Simulation summary

Task: estimate the r2SCAN molecular dynamics result for one impact of a neutral 25 eV Ar atom on hydroxylated monoclinic HfO2(-111), with 2.3 terminal OH, 2.3 bridging OH and 2.3 H2O per nm² (incident along the normal, on a line that passes 1.16 Å from H 0.2 Å above the top and 1.18 Å from O 0.3 Å below the top, slab at 0 K, depths below the host's highest atom, negative above it) (remark: the total energy wasn't well conserved; one trajectory, not a mean).
Answer: gain in potential energy (at 129.5 fs) 9.71 eV, gain in potential energy (at 170.2 fs) 9.95 eV and gain in potential energy (at 454 fs) 5.76 eV